Simulation summary

Calculations on gaseous TiClBr (name: bromochlorotitanium) with ωB97M-V//ωB97X-D3(BJ) yield a ground-state spin multiplicity of 3.
Calculations on gaseous Ni(OAc)2 with ωB97M-V//PBE0-D3(BJ) (remark: a ground state's spin is unsure) yield a ground-state spin multiplicity of 3.
With ωB97M-V//ωB97X-D3(BJ), we obtain for gaseous MoH(CO)2⁻ (anion of: dicarbonylhydridomolybdenum) (remark: a ground state's spin is unsure) a ground-state spin multiplicity of 3.
With ωB97M-V//ωB97X-D3(BJ), we obtain for gaseous Al(MeCp)Me⁻ (rearranged, anion of: methyl(methylcyclopentadienyl)aluminium) a ground-state spin multiplicity of 1.
Calculations on gaseous ZrI2 with ωB97M-V//PBE0-D3(BJ) (remark: a ground state's spin is unsure) yield a ground-state spin multiplicity of 3.
With ωB97M-V//ωB97X-D3(BJ), we obtain for gaseous As(vinyl)⁻ (anion of: vinylarsenic) a ground-state spin multiplicity of 2.
With ωB97M-V//ωB97X-D3(BJ), we obtain for gaseous ReF4⁺ (cation of: rhenium tetrafluoride) a ground-state spin multiplicity of 3.
With ωB97M-V//ωB97X-D3(BJ), we obtain for gaseous Sn(OMe)⁻ (anion of: methoxotin) a ground-state spin multiplicity of 3.
With ωB97M-V//ωB97X-D3(BJ), we obtain for gaseous TiCl⁺ (cation of: titanium monochloride) a ground-state spin multiplicity of 3.
With ωB97M-V//ωB97X-D3(BJ), we obtain for gaseous Ni(dmamp)⁻ (anion of: (1-dimethylamino-2-methyl-2-propoxo)nickel) (remark: a ground state's spin is unsure) a ground-state spin multiplicity of 3.
With ωB97M-V//ωB97X-D3(BJ), we obtain for gaseous HfCp(OH)⁻ (anion of: (cyclopentadienyl)(hydroxo)hafnium) a ground-state spin multiplicity of 2.
Calculations on gaseous RuOI2⁺ (cation of: diiodooxoruthenium) with ωB97M-V//ωB97X-D3(BJ) yield a ground-state spin multiplicity of 2.
With ωB97M-V//ωB97X-D3(BJ), we obtain for gaseous Ru(CO)3(NCMe)⁺ (cation of: (acetonitrile)tricarbonylruthenium) a ground-state spin multiplicity of 2.
With ωB97M-V//ωB97X-D3(BJ), we obtain for gaseous RuHF2 (name: difluorohydridoruthenium) a ground-state spin multiplicity of 4.
Calculations on gaseous Mo(O2CH)⁺ (cation of: (formato)molybdenum) with ωB97M-V//ωB97X-D3(BJ) yield a ground-state spin multiplicity of 5.
Calculations on gaseous MoCp2F⁻ (anion of: bis(cyclopentadienyl)fluoromolybdenum) with ωB97M-V//ωB97X-D3(BJ) yield a ground-state spin multiplicity of 1.
Calculations on gaseous C2H3⁻ (anion of: vinyl radical) with ωB97M-V//ωB97X-D3(BJ) yield a ground-state spin multiplicity of 1.
With ωB97M-V//PBE0-D3(BJ), we obtain for gaseous Sb(NMe2)2 a ground-state spin multiplicity of 2.
With ωB97M-V//ωB97X-D3(BJ), we obtain for gaseous GaMeBr⁻ (anion of: bromo(methyl)gallium) a ground-state spin multiplicity of 1.
Calculations on gaseous MnI3⁺ (rearranged, cation of: manganese triiodide) with ωB97M-V//ωB97X-D3(BJ) yield a ground-state spin multiplicity of 6.
With ωB97M-V//PBE0-D3(BJ), we obtain for gaseous W(CO)3 a ground-state spin multiplicity of 1.
Calculations on gaseous SrBr⁻ (anion of: strontium monobromide) with ωB97M-V//ωB97X-D3(BJ) yield a ground-state spin multiplicity of 1.
With ωB97M-V//PBE0-D3(BJ), we obtain for gaseous PMe2 a ground-state spin multiplicity of 2.
With ωB97M-V//PBE0-D3(BJ), we obtain for gaseous RuCp2 a ground-state spin multiplicity of 1.
Calculations on gaseous CoI2⁻ (anion of: cobalt diiodide) with ωB97M-V//ωB97X-D3(BJ) yield a ground-state spin multiplicity of 3.
With ωB97M-V//ωB97X-D3(BJ), we obtain for gaseous CoI(CO)3⁺ (cation of: tricarbonyliodocobalt) (remark: a ground state's spin is unsure) a ground-state spin multiplicity of 2.
Calculations on gaseous Au(PMe3)⁻ (in loosely held pieces, anion of: (trimethylphosphine)gold) with ωB97M-V//ωB97X-D3(BJ) yield a ground-state spin multiplicity of 1.
Calculations on gaseous SbF with ωB97M-V//PBE0-D3(BJ) yield a ground-state spin multiplicity of 3.
With ωB97M-V//ωB97X-D3(BJ), we obtain for gaseous Mn(EtCp)⁻ (anion of: (ethylcyclopentadienyl)manganese) a ground-state spin multiplicity of 6.
With ωB97M-V//ωB97X-D3(BJ), we obtain for gaseous MoFCl4⁻ (anion of: tetrachlorofluoromolybdenum) a ground-state spin multiplicity of 3.
With ωB97M-V//ωB97X-D3(BJ), we obtain for gaseous RuCl3(OH)⁻ (anion of: trichloro(hydroxo)ruthenium) a ground-state spin multiplicity of 4.
Calculations on gaseous TiF(OH) (name: fluoro(hydroxo)titanium) with ωB97M-V//ωB97X-D3(BJ) yield a ground-state spin multiplicity of 3.